Computed values

r²SCAN+rVV10 predicts that rhombohedral CaGaSbO (R3m) has a mass density of 4.81 g/cc and a cohesive energy of the solid of 4.34 eV per atom.
r2SCAN meta-GGA gives tetragonal La$_{2}$O (P4/mmm) a mass density of 7.05 g/cc, an E$_{compound}$ − E$_{competing}$ phases of 40 meV/atom, a cohesive energy of the solid of 5.57 eV per atom and a DOS at the Fermi level of 0.99 per eV per atom.
r2SCAN meta-GGA predicts that monoclinic Zr$_{6}$C$_{5}$O (C2/m) has a mass density of 6.68 g/cc, an E$_{compound}$ − E$_{competing}$ phases of -21 meV/atom, a cohesive energy of the solid of 7.63 eV per atom and a DOS at the Fermi level of 0.21 per eV per atom.
r2SCAN meta-GGA predicts that trigonal CaSO$_{3}$ (calcium sulfite) (P$\bar{3}$) has a mass density of 2.92 g/cc, an E$_{compound}$ − E$_{competing}$ phases of 51 meV/atom and a cohesive energy of the solid of 5.06 eV per atom.
r2SCAN meta-GGA predicts that monoclinic hafnium molybdate (C2/c) has a mass density of 5.83 g/cc, an E$_{compound}$ − E$_{competing}$ phases of -6 meV/atom and a cohesive energy of the solid of 6.22 eV per atom.
r2SCAN meta-GGA predicts that monoclinic Na$_{5}$Ta$_{12}$N$_{20}$ (C2/m) has a mass density of 9.58 g/cc, an E$_{compound}$ − E$_{competing}$ phases of 86 meV/atom, a cohesive energy of the solid of 6.43 eV per atom and a DOS at the Fermi level of 0.22 per eV per atom.
r2SCAN meta-GGA gives orthorhombic Hf$_{18}$Si$_{19}$ (Pmmn) a mass density of 10.00 g/cc, an E$_{compound}$ − E$_{competing}$ phases of 4 meV/atom, a cohesive energy of the solid of 6.32 eV per atom and a DOS at the Fermi level of 0.23 per eV per atom.
r2SCAN meta-GGA gives tetragonal Fe$_{5}$Al$_{2}$Ge (P4/nmm) a mass density of 6.72 g/cc, an E$_{compound}$ − E$_{competing}$ phases of 124 meV/atom, a cohesive energy of the solid of 4.36 eV per atom and a DOS at the Fermi level of 0.79 per eV per atom.
DFT (PBEsol) predicts that trigonal Zr$_{8}$C$_{7}$Sb$_{2}$ (P$\bar{3}$m1) has a mass density of 6.84 g/cc, an E$_{compound}$ − E$_{competing}$ phases of 11 meV/atom and a DOS at the Fermi level of 0.20 per eV per atom.
r2SCAN meta-GGA gives ZrCuSi2 (P4/nmm) a mass density of 5.66 g/cc, an E$_{compound}$ − E$_{competing}$ phases of 23 meV/atom, a cohesive energy of the solid of 5.27 eV per atom and a DOS at the Fermi level of 0.36 per eV per atom.
r2SCAN meta-GGA gives L12 PtCu$_{3}$ a mass density of 12.81 g/cc, an E$_{compound}$ − E$_{competing}$ phases of -21 meV/atom, a cohesive energy of the solid of 4.50 eV per atom and a DOS at the Fermi level of 0.39 per eV per atom.
r²SCAN+rVV10 gives triclinic Zn$_{3}$GeTe$_{5}$ (P1) a mass density of 5.68 g/cc, an E$_{compound}$ − E$_{competing}$ phases of 31 meV/atom and a cohesive energy of the solid of 2.74 eV per atom.
r2SCAN meta-GGA predicts that monoclinic Mn$_{2}$Fe$_{6}$GeAs$_{7}$ (Pm) has a mass density of 7.43 g/cc, an E$_{compound}$ − E$_{competing}$ phases of 64 meV/atom, a cohesive energy of the solid of 3.78 eV per atom and a DOS at the Fermi level of 0.33 per eV per atom.
r²SCAN0 predicts that monoclinic Ba$_{31}$TmO$_{31}$N (C2/m) has a mass density of 6.15 g/cc and an E$_{compound}$ − E$_{competing}$ phases of 27 meV/atom.
r2SCAN meta-GGA predicts that tetragonal CsCdIn$_{2}$As$_{3}$ (P4$_{2}$/mmc) has a mass density of 5.33 g/cc, an E$_{compound}$ − E$_{competing}$ phases of -6 meV/atom, a cohesive energy of the solid of 2.63 eV per atom and a DOS at the Fermi level of 0.00 per eV per atom.
r2SCAN meta-GGA gives TaNbV16N18 (P-6m2) a mass density of 7.05 g/cc, an E$_{compound}$ − E$_{competing}$ phases of 24 meV/atom, a cohesive energy of the solid of 6.19 eV per atom and a DOS at the Fermi level of 0.10 per eV per atom.